DFT results

Crystal  Symmetry  Theory  Result  expt.
α-ThC2  -  LAK  formation enthalpy -0.34 eV/atom  formation enthalpy -0.4049 eV/atom (monoclinic, 298 K)
ferrosilite (FeSiO3)  Pbca  r2SCAN0  c33 147 GPa; c44 55.4 GPa; c66 66.5 GPa  -